DFT results

B20 MnSi [P2₁3, #198], (001) biaxial strain, ε∥ = +1%, ε⊥ = 0 / DFT-PBEsol / DOS near EF (about ±0.2 eV) 0.662 states/eV per atom / spin polarization near the Fermi level -43.62 % / largest atomic spin magnetic moment 0.958 μ_B / strain energy 3.446 meV/atom / average in-plane normal stress (+ tensile, − compressive) 5.077 GPa [measured: unstrained MnSi (B20, P213): ordered moment = 0.4 μB (for Mn, approximate, low-temperature helical phase)]
L12 AuAg3 [Pm-3m] / EAM (force field) (remark: without LO-TO splitting) / maximum zone-center phonon frequency (no LO-TO splitting) 172 1/cm
Sc₆CoTe₂ [P6̄2m, #189], uniaxially strained by -0.5% along [0001] / DFT-PBEsol / avg. transverse strain εT 0.130 %
Na₄AuCuP₂ [C2/m, #12], (100) in-plane biaxial strain of -1.5% / DFT-PBE / cell length a 7.005 Å / b lattice parameter 8.600 Å / c-axis lattice parameter 5.424 Å / mass per unit volume 4.213 g/cc / mean NN distance 2.613 Å / shortest P–neighbor distance in the first coordination shell 2.258 Å
Ag2SnCl6 [Fm-3m] / SevenNet-0 (machine-learned potential) / ΔEf -0.62 eV atom⁻¹
Al₅BN₃Sb₃ [Cm, #8], at 3 GPa / DFT (LDA) / DOS near EF (about ±0.4 eV) 0.210 states/eV per atom
ZrSiC2 [P3m1] / DFT-PBEsol / ΔEf -0.04 eV atom⁻¹
Hg₂Zn₂S₃Se [P3m1, #156] / Stillinger-Weber (force field) / V/N 23.0 Å^3/atom
LiErTa [P6₃/mmc, #194] / DFT-r2SCAN / DOS near EF (about ±0.2 eV) 1.634 states/eV per atom / spin polarization near the Fermi level -29.65 % / largest atomic spin magnetic moment 2.921 μ_B
ZrV₆N₇ [R3̄, #148] / PET-OMat-S (machine-learned potential) (remark: without LO-TO splitting) / maximum zone-center phonon frequency (no LO-TO splitting) 667 1/cm
CuPt [Pm3̄m, #221] / EAM (force field) / total energy with respect to the CuPt structure type 50.00 meV/atom
NiCu [Pm3̄m, #221] / DFT-PBE / ΔEf 0.08 eV atom⁻¹
Mn₅FeSn₂ [Amm2, #38], at 15 GPa / DFT-PBEsol / V/N 12.3 Å^3/atom
HgRuP₂ [R3m, #160], at 6 GPa / LAK / DOS near EF (about ±0.2 eV) 0.717 states/eV per atom / average vF 4.046 10⁵ m/s
Pt₂Ni₃Cu₅ [C2/m, #12], uniaxially strained by +3% along [100] / DFT-PBE (remark: doubtful) / DOS near EF (about ±0.2 eV) 0.673 states/eV per atom
CoAgCu [P3m1, #156], strained +1.5% in shear between [112̄0] and [0001] / DFT-PBEsol / DOS near EF (about ±0.4 eV) 0.847 states/eV per atom / largest atomic spin magnetic moment 1.640 μ_B / strain energy 0.441 meV/atom / τ_shear 0.721 GPa